First-principles data

TiV₂C₃ in P3̄m1, No. 164 was studied in PET-MAD-S 1.6 (machine-learned potential), where its B0 equals 233 GPa.